PdCo2IrSi8 in P2/m was studied in r2SCAN+rVV10 (remark: doubtful: it includes the strain energy of another functional's geometry), where its energy of mixing from PdCo3Si8 and PdIr3Si8 in the Cmmm structure equals 11.95 meV/atom.